DFT results

With HSE, we obtain for Zn-site Cu next to O-site S in OZn (charge 0, spin 1/2, about Cs symmetry, nucleus: Cu with 3 O at 1.91 to 2.12 Å and 1 S at 2.22 Å, part of the defect and with the most spin) (remark: not checked against measurements) a quadrupole coupling eQVzz/h of ⁶³Cu of 119 MHz and a field-gradient asymmetry η of 0.00.

Calculations on the gas-phase protolysis TaH2(CH3O)Cp2 + CH3OH → TaH(CH3O)2Cp2 + H2 with PBE0-D3(BJ)//ωB97X-D3(BJ) (remark: the same calculation in ωB97M-V missed its lab check on activation energies; part of the path wasn't followed, so the barrier may be higher) yield an activation enthalpy at 298 K (from separated reactants, singlet path) of 84.1 kJ/mol.